Task: estimate the DFT (PBE) result for W substituting for Zr in HfZrTiN3 in P3m1 (1 in 4).
Answer: density of electronic states g(E) within roughly 0.4 eV on either side of the Fermi level 0.352 states/eV per atom

Task: estimate the DFT (PBEsol) result for Ni2Ge in Pnma.
Answer: density of electronic states g(E) within roughly 0.4 eV on either side of the Fermi level 0.495 states/eV per atom

Task: estimate the DFT (PBE) result for a neutral iron vacancy defect in C15 HfFe2 (calculated in a cell of 24 atoms).
Answer: density of electronic states g(E) within roughly 0.4 eV on either side of the Fermi level 0.897 states/eV per atom, spin polarisation near the Fermi level -9.13 %, total magnetic moment per cell 21.91 μ_B and largest atomic spin magnetic moment 1.873 μ_B

Task: estimate the r2SCAN+rVV10 result for TaS2 in R-3m.
Answer: density of electronic states g(E) within roughly 0.4 eV on either side of the Fermi level 0.441 states/eV per atom

Task: estimate the DFT-LDA result for a lead substitutional on indium (11-fold site) in Ni2In3 in P-3m1 (1 out of 18).
Answer: density of electronic states g(E) within roughly 0.4 eV on either side of the Fermi level 0.338 states/eV per atom

Task: estimate the DFT (PBEsol) result for a platinum substitutional on cobalt in CoNiSi2 in Pmmm (-3.6% (100) epitaxial strain, dopant fraction 1/8).
Answer: density of electronic states g(E) within roughly 0.4 eV on either side of the Fermi level 0.513 states/eV per atom, spin polarisation near the Fermi level -8.80 %, total magnetic moment per cell 1.658 μ_B and largest atomic spin magnetic moment 0.271 μ_B

Task: estimate the revTPSS result for a neutral W vacancy in MoW2N3 in R32 (24-atom cell).
Answer: density of electronic states g(E) within roughly 0.4 eV on either side of the Fermi level 0.443 states/eV per atom

Task: estimate the r2SCAN meta-GGA result for Pd3IrCo12 in P-6m2.
Answer: density of electronic states g(E) within roughly 0.4 eV on either side of the Fermi level 0.767 states/eV per atom, spin polarisation near the Fermi level -61.58 % and largest atomic spin magnetic moment 2.031 μ_B

Task: estimate the LDA (VWN) result for LaAu2 in Imma.
Answer: density of electronic states g(E) within roughly 0.4 eV on either side of the Fermi level 0.738 states/eV per atom

Task: estimate the DFT (PBEsol) result for Ga substituting for Si (site 3 of 3) in Ta2Si3C5 in R3m (11.1% Ga).
Answer: density of electronic states g(E) within roughly 0.4 eV on either side of the Fermi level 0.295 states/eV per atom

Task: estimate the DFT (PBEsol) result for a nitrogen substitutional on sulfur (4-fold site) in hexagonal CuS (with 16.7% nitrogen).
Answer: density of electronic states g(E) within roughly 0.4 eV on either side of the Fermi level 0.357 states/eV per atom

Q: What does r2SCAN meta-GGA give for MoReS2Te2 in Imm2?
A: The density of electronic states g(E) within roughly 0.4 eV on either side of the Fermi level is 0.384 states/eV per atom.

Q: What does DFT (PBE) give for HfZrC2 in R-3m?
A: The density of electronic states g(E) within roughly 0.4 eV on either side of the Fermi level is 0.149 states/eV per atom.

Task: estimate the TPSS result for W3Au in Fm-3m.
Answer: density of electronic states g(E) within roughly 0.4 eV on either side of the Fermi level 1.017 states/eV per atom

Q: What does vdW-DF-cx give for a lead substitutional on indium (site 3 of 3) in La2CoIn8 in P4/mmm (with 6.25% lead)?
A: The density of electronic states g(E) within roughly 0.4 eV on either side of the Fermi level is 0.501 states/eV per atom.

Q: What does DFT-LDA give for InBP2 in R3m?
A: The density of electronic states g(E) within roughly 0.4 eV on either side of the Fermi level is 0.096 states/eV per atom.

Task: estimate the DFT (PBE) result for the neutral carbon interstitial in gray antimony (Sb) (calculated in a cell of 32 atoms).
Answer: density of electronic states g(E) within roughly 0.4 eV on either side of the Fermi level 0.307 states/eV per atom

Task: estimate the WC result for orthorhombic PtSi.
Answer: density of electronic states g(E) within roughly 0.4 eV on either side of the Fermi level 0.247 states/eV per atom

Task: estimate the r2SCAN meta-GGA result for MnAl12 in Im-3.
Answer: density of electronic states g(E) within roughly 0.4 eV on either side of the Fermi level 0.267 states/eV per atom

Q: What does DFT (PBEsol) give for PtPdSi in Amm2?
A: The density of electronic states g(E) within roughly 0.4 eV on either side of the Fermi level is 0.208 states/eV per atom.

Task: estimate the DFT (PBEsol) result for Sr substituting for Th in ThSc3As4 in Pm-3m (1 in 4).
Answer: density of electronic states g(E) within roughly 0.4 eV on either side of the Fermi level 0.218 states/eV per atom

Task: estimate the revPBE result for Bi substituting for Zr in HfZrCN in R3m (25% Bi).
Answer: density of electronic states g(E) within roughly 0.4 eV on either side of the Fermi level 0.206 states/eV per atom

Task: estimate the DFT (PBE) result for TaNbV2O8 in P-1.
Answer: density of electronic states g(E) within roughly 0.4 eV on either side of the Fermi level 0.393 states/eV per atom, spin polarisation near the Fermi level 88.58 % and largest atomic spin magnetic moment 1.739 μ_B

Q: What does DFT (PBE) give for Nb substituting for Sn (3-fold site) in Sn2CGe in R3m (1 in 14)?
A: The density of electronic states g(E) within roughly 0.4 eV on either side of the Fermi level is 0.326 states/eV per atom.